Calculated properties

Formula, System, Theory, Result
gaseous WHF5, name: pentafluorohydridotungsten, ωB97M-V//ωB97X-D3(BJ), F 2p weight in the hole orbital created by vertical ionization 38 %; H 1s weight in the hole orbital created by vertical ionization 37 %; W 5d weight in the hole orbital created by vertical ionization 18 %; W 6s weight in the hole orbital created by vertical ionization 4 %; root-mean-square orbital radius r_rms of the electron removed by vertical ionization 1.6 Å
gaseous BHF2, name: difluoroborane, ωB97M-V//ωB97X-D3(BJ), F 2p weight in the hole orbital created by vertical ionization 49 %; H 1s weight in the hole orbital created by vertical ionization 35 %; B 2s weight in the hole orbital created by vertical ionization 7 %; B 2p weight in the hole orbital created by vertical ionization 6 %; root-mean-square orbital radius r_rms of the electron removed by vertical ionization 1.4 Å
gaseous SnF4(NCMe), name: (acetonitrile)tetrafluorotin, ωB97M-V//ωB97X-D3(BJ), F 2p weight in the hole orbital created by vertical ionization 82 %; N 2p weight in the hole orbital created by vertical ionization 8 %; C 2p weight in the hole orbital created by vertical ionization 7 %; root-mean-square orbital radius r_rms of the electron removed by vertical ionization 2.3 Å
gaseous [AlF3]2, name: aluminium trifluoride dimer, ωB97M-V//ωB97X-D3(BJ), F 2p weight in the hole orbital created by vertical ionization 99 %; root-mean-square orbital radius r_rms of the electron removed by vertical ionization 2.6 Å
gaseous HfF4(NCMe), name: (acetonitrile)tetrafluorohafnium, ωB97M-V//ωB97X-D3(BJ), F 2p weight in the hole orbital created by vertical ionization 66 %; N 2p weight in the hole orbital created by vertical ionization 16 %; C 2p weight in the hole orbital created by vertical ionization 13 %; root-mean-square orbital radius r_rms of the electron removed by vertical ionization 2.5 Å
gaseous C3F8, name: octafluoropropane, ωB97M-V//ωB97X-D3(BJ), F 2p weight in the hole orbital created by vertical ionization 66 %; C 2p weight in the hole orbital created by vertical ionization 26 %; C 2s weight in the hole orbital created by vertical ionization 4 %; root-mean-square orbital radius r_rms of the electron removed by vertical ionization 1.8 Å